Computed values

DFT (r2SCAN) predicts that a manganese substitutional on palladium (site 3 of 4) in keithconnite (Pd$_{20}$Te$_{7}$) (1 in 20) has a density of states within about 0.4 eV of the Fermi energy of 0.434 states/eV per atom, a DOS spin polarization near E$_{F}$ of -2.60 %, a total magnetic moment per cell of 4.567 μ_B and a largest on-site spin moment of 4.368 μ_B.

DFT (PBEsol) gives a palladium substitutional on chromium in A15 trichromium silicide (1 in 24) a density of states within about 0.4 eV of the Fermi energy of 0.766 states/eV per atom.

r2SCAN+SOC gives BaAg4As2 (P42/mnm) a density of states within about 0.4 eV of the Fermi energy of 0.208 states/eV per atom.

r2SCAN+rVV10 predicts that NiPdSi (P-62m) has a density of states within about 0.4 eV of the Fermi energy of 0.317 states/eV per atom.

r2SCAN+SOC predicts that a neutral Ti-on-La antisite in LaTiSb2 (P4/nmm) (32-atom cell) has a density of states within about 0.4 eV of the Fermi energy of 0.723 states/eV per atom.

hybrid DFT (HSE06) gives a neutral Ti-on-Ni antisite in TiRuNiAl (F-43m) (32-atom cell) a density of states within about 0.4 eV of the Fermi energy of 0.473 states/eV per atom.

DFT-LDA gives A15 V3Pt (Pm-3n) a density of states within about 0.4 eV of the Fermi energy of 1.216 states/eV per atom.

r2SCAN-L predicts that a neutral P interstitial in Y8ZnP3Te4 (R-3m) (32-atom cell) has a density of states within about 0.4 eV of the Fermi energy of 0.423 states/eV per atom.

hybrid DFT (HSE06) predicts that a copper substitutional on magnesium (site 1 of 5) in hexagonal Mg$_{15}$Y (P$\bar{6}$m2, #187) (1 in 45) has a density of states within about 0.4 eV of the Fermi energy of 0.388 states/eV per atom.

r2SCAN+rVV10 gives a neutral Si vacancy (site 3 of 3) in Hf3Co2Ni4Si6 (C2/m) (45-atom cell) a density of states within about 0.4 eV of the Fermi energy of 0.440 states/eV per atom, a DOS spin polarization near E$_{F}$ of -2.18 %, a total magnetic moment per cell of 8.826 μ_B and a largest on-site spin moment of 1.122 μ_B.

HSEsol gives Ag2PO4 (Fddd) a density of states within about 0.4 eV of the Fermi energy of 0.244 states/eV per atom.

rMS-RPBEl predicts that orthorhombic PtSi (Pnma) has a density of states within about 0.4 eV of the Fermi energy of 0.235 states/eV per atom.